Simulation summary

Lu2BiO2 (I4/mmm), (101) surface, 10.9 Å film by r2SCAN meta-GGA => computed VBM–CBM gap 0.0 eV; vs experiment: bulk Lu2BiO2 (ThCr2Si2 type, I4/mmm): band gap = 0 eV (a metal, no gap)
Ca2Zn3 (Immm), (100) surface, 6.6 Å film by r2SCAN meta-GGA => computed VBM–CBM gap 0.0 eV
(110) ordered Hg$_{0.5}$Zn$_{0.5}$Te surface (I-42d), 6.7 Å slab by MS-B86bl (remark: doubtful: it includes the strain energy of another functional's geometry) => surface energy σ 0.1 J/m^2
KClF6 (R-3), Se substituting for Cl, 1 in 4 by GW (G0W0@r2SCAN) => computed HOMO-LUMO gap 3.940 eV